Simulation summary

At the B2GP-PLYP-D3(BJ)//ωB97X-D3(BJ) level, the gas-phase EI fragmentation pathway TiCl(NH3) + e⁻ → [TiCl]⁺ + NH3 + 2e⁻ (remark: not checked against measurements; a ground state's spin is unsure) shows a 0 K thermochemical limit for the reaction of 8.05 eV.
According to r²SCAN molecular dynamics, the recoil ejection of F from the surface of Si(111) with singly terminated top-layer atoms (5.2 per nm² carrying F instead of H, any others keeping H) (one trajectory with 6.702 eV imparted along the outward normal to the topmost atom, F, held to the surface by 1 F-Si bond, 1.15 nm² surface cell at 0 K) has an elevation of F relative to its starting height at an elapsed time of 6.86 fs of 0.53 Å, an elevation of F relative to its starting height at an elapsed time of 15.21 fs of 1.06 Å, an elevation of F relative to its starting height at an elapsed time of 24.21 fs of 1.50 Å, an elevation of F relative to its starting height at an elapsed time of 37.71 fs of 2.02 Å, an elevation of F relative to its starting height at an elapsed time of 54.21 fs of 2.54 Å and an elevation of F relative to its starting height at an elapsed time of 72.21 fs of 3.02 Å.
According to rev-vdW-DF2, one Cr atom on a free-standing trigonal-prismatic (1H) TaS2 monolayer missing one S atom from its upper face (at the energy maximum along the penetration reaction coordinate) has a vertical displacement from the sheet midplane, upward positive of -0.57 Å, a q_Bader(Cr) of 0.71 e, a Hirshfeld atomic spin moment, Cr of 1.01 Bohr magnetons, a spin moment of the whole cell (N↑ − N↓) of 1.02 Bohr magnetons, a nearest-neighbor Cr–S distance of 2.19 Å and a nearest-neighbor Cr–Ta distance of 2.50 Å.
At the r²SCAN-D4//ωB97X-D3(BJ) level, the gas-phase dissociative electron attachment e⁻ + Ge(OMe)2 → Ge(OMe) + OCH3⁻ (remark: not checked against measurements) shows a 0 K thermochemical limit for the reaction of 2.39 eV.